First-principles data

* reactant complex of the gas-phase reaction Ru(C2H5)Cp(CO)2 + Si(NH2)(OSiH3)3 → Ru(NH2)Cp(CO)2 + Si(OSiH3)3(CH2CH3), singlet; second reactant: a molecular model of an amino group on oxide; surface modeled: silicon oxynitride: ωB97X-D3(BJ) relative entropy at 298 K and 1 bar (vs. separated reactants) -204.7 J/(mol K), q$_{Hirshfeld}$ (first reactant fragment) 0.08 e
* amorphous In-Ga-Zn oxide (In:Ga:Zn = 1:4:1), O atom (bonded to 3 Ga; 2.52 Å from the defect) at an O vacancy holding one H (charge +1; as H on metal; the missing O was bonded to 1 In and 2 Ga; nearest metals Ga at 2.0 Å, In at 2.1 Å, Ga at 2.2 Å, Ga at 3.1 Å and In at 3.6 Å): HSE06 on r2SCAN geometries (remark: such values missed their lab check; a learned potential made the glass) ¹⁷O NMR quadrupolar coupling parameter C_Q 5.57 MHz
* ZnF2(110), reaction Zn* + 2 F* + 2 PEt3(g) → Zn vacancy + ZnF2(PEt3)2(g) at a top Zn atom (originally bonded to 5 F), 1.65 nm² cell: r2SCAN+rVV10 (remark: not checked against measurements) overall reaction energy, normalised to the number of atoms removed 1.63 eV
* wurtzite AlN, Y$_\text{Al}$–H$_\text{i}$ center, charge 0, spin 1/2, about Cs symmetry, nucleus: Al with 4 N at 1.87 to 1.89 Å, 4.08 Å from the atom with the most spin: HSE06 hybrid DFT (remark: this charge is never the stable one; the isotropic part lacks core polarization) ²⁷Al Fermi contact coupling A$_{iso}$ 14.7 MHz, ²⁷Al dipolar hyperfine coupling b (A$_{∥}$ = a$_{iso}$ + 2b) 1.50 MHz
* Ga_Hf defect near the interface between amorphous HfO$_{2}$ and the amorphous In$_{3}$GaZn$_{2}$O$_{8}$ beneath it, within a-HfO$_{2}$, 1.9 Å beyond interface 1, first shell of 8 O: HSE06 hybrid DFT (remark: one site in one model; a metastable level; this method missed its lab check) vertical CTL (0 → -1) referenced to the VBM of a-In$_{3}$GaZn$_{2}$O$_{8}$ 2.52 eV, lattice relaxation energy following the vertical 0 → -1 transition 1.67 eV, vertical CTL (-1 → 0) referenced to the VBM of a-In$_{3}$GaZn$_{2}$O$_{8}$ -0.33 eV, lattice relaxation energy following the vertical -1 → 0 transition 1.18 eV, ΔQ = (Σ m$_{i}$ ΔR_i²)^½ between charge states 0 and -1 5.3 amu^½ Å
* 4H-SiC in P63mc, Sc on Si's site next to interstitial F, 4H polytype, charge +1, Cs symmetry, atom: the defect's F, with 1 C and 1 Sc as neighbours: r2SCAN meta-GGA angle at the fluorine atom between its bonds to C and Sc 147 degrees
* bare tetragonal SrTiO3(001), TiO2-ended, ordered monolayer of C6H6O (R-OH → RO* + H*, R = phenyl, H* on a surface anion): BEEF-vdW on rev-vdW-DF2 geometries (remark: this kind of calculation missed its lab check) SAM packing density with the lowest energy per adsorbate (2.2 vs 3.3 vs 4.95) 2.20 molecules/nm²
* O vacancy next to 2 substitutional N on 2 neighboring O sites, near the interface of amorphous ZrO$_{2}$ on amorphous Al$_{2}$O$_{3}$, a-Al$_{2}$O$_{3}$ side of interface 1, d = 0.1 Å: r2SCAN meta-GGA (remark: one site in one model; a metastable level in HSE06; involves a charge at which two N have bonded as N2 or its anion; a nearby site is lower; a lower state of another sort isn't counted; includes a wider rearrangement of the stack; an unsure charge correction; the same calculation in HSE06 missed its lab check) +6/+5 trap level above the valence band edge of amorphous ZrO$_{2}$ 1.29 eV